First-principles data

HSE06 hybrid DFT predicts that the point defect Cr_B in zinc-blende BN (charge -2, spin 5/2, about Td symmetry, nucleus: N with 4 B at 1.53 to 1.58 Å, 4.0 Å from the atom with the most spin, mean of 12 alike) has an integrated p spin density inside the atomic PAW sphere of 0.005 electrons.